[ωB97M-V//ωB97X-D3(BJ)] the gas-phase ion-pair formation e⁻ + HfH2Cl2 → HfH2Cl⁺ + Cl⁻ + e⁻ (remark: not checked against measurements): thermochemical threshold energy at 0 K = 9.35 eV
[PBE0-D3(BJ)//ωB97X-D3(BJ)] gas-phase ion-pair formation e⁻ + InCl2(Me-amd) → InCl(Me-amd)⁺ + Cl⁻ + e⁻, Me-amd: N,N'-dimethylacetamidinato (remark: not checked against measurements): thermochemical threshold energy at 0 K = 6.84 eV
[ωB97M-V//ωB97X-D3(BJ)] the gas-phase ion-pair formation e⁻ + SiF3(StBu) → SiF3⁻ + StBu⁺ (rearranged) + e⁻ (remark: not checked against measurements): thermochemical threshold energy at 0 K = 7.90 eV
[PBE0-D3(BJ)//ωB97X-D3(BJ)] the gas-phase dissociative ionization e⁻ + SnH2Br2 → SnHBr2 + H⁺ + 2 e⁻ (remark: not checked against measurements): thermochemical threshold energy at 0 K = 16.48 eV
[PBE0-D3(BJ)//ωB97X-D3(BJ)] the gas-phase ion-pair formation e⁻ + NiCl(NH2) → Ni(NH2)⁺ + Cl⁻ + e⁻ (remark: not checked against measurements): thermochemical threshold energy at 0 K = 8.26 eV
[r2SCAN-D4//ωB97X-D3(BJ)] the gas-phase dissociative electron attachment e⁻ + NHBr2 → NHBr⁻ (as loosely held pieces) + Br (remark: not checked against measurements): thermochemical threshold energy at 0 K = 0.03 eV
[CCSD(T)//ωB97X-D3(BJ)] gas-phase dissociative electron attachment e⁻ + Zn(allyl)Me → ZnMe⁻ + allyl (remark: not checked against measurements): thermochemical threshold energy at 0 K = 1.75 eV
[B2GP-PLYP-D3(BJ)//ωB97X-D3(BJ)] the gas-phase dissociative electron attachment e⁻ + TaCl4(OCH2CF3) → TaCl3(OCH2CF3)⁻ + Cl (remark: not checked against measurements): thermochemical threshold energy at 0 K = 2.19 eV
[B2GP-PLYP-D3(BJ)//ωB97X-D3(BJ)] gas-phase dissociative electron attachment e⁻ + SnH3(NEt2) → SnH3⁻ + NEt2 (remark: not checked against measurements): thermochemical threshold energy at 0 K = 0.76 eV
[r2SCAN-D4//ωB97X-D3(BJ)] the gas-phase dissociative ionization e⁻ + Rh(O2CH)3 → Rh(O2CH)2⁺ + O2CH + 2 e⁻ (remark: not checked against measurements; a ground state's spin is unsure): thermochemical threshold energy at 0 K = 12.08 eV
[r2SCAN-D4//ωB97X-D3(BJ)] production of NH₂⁻ plus Ni(NH₂) by dissociative attachment of a free electron to vapor-phase Ni(NH₂)₂ (remark: not checked against measurements): thermochemical threshold energy at 0 K = 2.89 eV
[ωB97M-V//ωB97X-D3(BJ)] gas-phase dissociative ionization e⁻ + Ge(OH)(dmap) → Ge(dmap)⁺ + OH + 2 e⁻, dmap: 1-dimethylamino-2-propoxo (remark: not checked against measurements): thermochemical threshold energy at 0 K = 9.60 eV
[ωB97M-V//ωB97X-D3(BJ)] gas-phase dissociative ionization e⁻ + AuMe(CNMe) → AuMe + CNMe⁺ + 2 e⁻, CNMe: methyl isocyanide (remark: not checked against measurements): thermochemical threshold energy at 0 K = 13.25 eV
[CCSD(T)//ωB97X-D3(BJ)] O⁺ fragment ion production via e⁻ + NiO(OH) → Ni(OH) + O⁺ + 2e⁻ in the gas phase (remark: not checked against measurements; spin-contaminated): thermochemical threshold energy at 0 K = 17.43 eV
[CCSD(T)//ωB97X-D3(BJ)] dissociative electron attachment to gas-phase RhF₂Cl yielding RhF₂⁻ + Cl (remark: not checked against measurements): thermochemical threshold energy at 0 K = -0.69 eV
[B2GP-PLYP-D3(BJ)//ωB97X-D3(BJ)] the gas-phase dissociative electron attachment e⁻ + Ag(MeCp) → Ag + MeCp⁻ (remark: not checked against measurements): thermochemical threshold energy at 0 K = -0.13 eV
[CCSD(T)//ωB97X-D3(BJ)] F⁺ fragment ion production via e⁻ + BFI → BI + F⁺ + 2e⁻ in the gas phase (remark: not checked against measurements): thermochemical threshold energy at 0 K = 22.83 eV
[B2GP-PLYP-D3(BJ)//ωB97X-D3(BJ)] the gas-phase dissociative electron attachment e⁻ + CoCp(PH3) → CoCp⁻ + PH3 (remark: not checked against measurements; a structure keeps a stray imaginary mode): thermochemical threshold energy at 0 K = 0.93 eV
[PBE0-D3(BJ)//ωB97X-D3(BJ)] Br⁺ fragment ion production via e⁻ + CaBr₂ → CaBr + Br⁺ + 2e⁻ in the gas phase (remark: not checked against measurements): thermochemical threshold energy at 0 K = 16.04 eV
[PBE0-D3(BJ)//ωB97X-D3(BJ)] the gas-phase dissociative electron attachment e⁻ + TiBr3 → TiBr2 + Br⁻ (remark: not checked against measurements): thermochemical threshold energy at 0 K = 0.50 eV
[ωB97M-V//ωB97X-D3(BJ)] gas-phase dissociative ionization e⁻ + Et2O → CH3CH2OCH2⁺ + CH3 + 2 e⁻, parent molecule: diethyl ether: thermochemical threshold energy at 0 K = 10.41 eV
[B2GP-PLYP-D3(BJ)//ωB97X-D3(BJ)] electron-induced heterolytic cleavage of gas-phase TeBr into the Te cation and the Br anion (remark: not checked against measurements): thermochemical threshold energy at 0 K = 7.84 eV
[ωB97M-V//ωB97X-D3(BJ)] O⁺ fragment ion production via e⁻ + POI₂ → PI₂ + O⁺ + 2e⁻ in the gas phase (remark: not checked against measurements): thermochemical threshold energy at 0 K = 18.63 eV
[ωB97M-V//ωB97X-D3(BJ)] the gas-phase ion-pair formation e⁻ + COBr → CO⁺ + Br⁻ + e⁻ (remark: not checked against measurements): thermochemical threshold energy at 0 K = 10.83 eV
[B2GP-PLYP-D3(BJ)//ωB97X-D3(BJ)] gas-phase dissociative electron attachment e⁻ + Nb(NtBu)Br3 → Nb(NtBu)Br2 + Br⁻ (remark: not checked against measurements): thermochemical threshold energy at 0 K = 0.89 eV
[ωB97M-V//ωB97X-D3(BJ)] gas-phase dissociative electron attachment e⁻ + GeH(NMe2)2 → GeH(NMe2) + NMe2⁻ (remark: not checked against measurements): thermochemical threshold energy at 0 K = 0.73 eV
[r2SCAN-D4//ωB97X-D3(BJ)] gas-phase ion-pair formation e⁻ + SiMe3(tBu) → SiMe2(tBu)⁺ + CH3⁻ + e⁻ (remark: not checked against measurements): thermochemical threshold energy at 0 K = 9.87 eV
[ωB97M-V//ωB97X-D3(BJ)] gas-phase ion-pair formation e⁻ + InMe2(OCH2CF3) → InMe(OCH2CF3)⁺ + CH3⁻ + e⁻ (remark: not checked against measurements): thermochemical threshold energy at 0 K = 9.23 eV
[ωB97M-V//ωB97X-D3(BJ)] the gas-phase dissociative ionization e⁻ + RhCp(CO)(NMe3) → RhCp(NMe3) + CO⁺ + 2 e⁻ (remark: not checked against measurements): thermochemical threshold energy at 0 K = 16.23 eV
[r2SCAN-D4//ωB97X-D3(BJ)] gas-phase dissociative electron attachment e⁻ + Ir(MeCp) → Ir + MeCp⁻ (remark: not checked against measurements; includes a large, rough spin-orbit shift): thermochemical threshold energy at 0 K = 1.49 eV
[r2SCAN-D4//ωB97X-D3(BJ)] ion-pair production in the gas phase (e + SiF(NH₂) → SiF⁺ + NH₂⁻ + e) (remark: not checked against measurements): thermochemical threshold energy at 0 K = 11.50 eV
[r2SCAN-D4//ωB97X-D3(BJ)] dissociative electron attachment to gas-phase GaH(AsH₃) yielding Ga(AsH₃)⁻ + H (remark: not checked against measurements): thermochemical threshold energy at 0 K = 2.10 eV